Calculated properties

According to r2SCAN+rVV10, trimethylindium adsorbed on a full inhibitor layer of (dimethylamino)trimethylsilane (bound by SiMe3(NMe2) → SiC5H14N* + ½ H2; 2.0 per nm²) on bare Mo(110) (1.54 nm² cell) has a shortest distance from the molecule's In to an inhibitor's H of 2.68 Å, a height of the precursor's In above the undisturbed layer's top heavy atom of 0.6 Å and a net Bader charge of the adsorbed molecule of -0.03 e.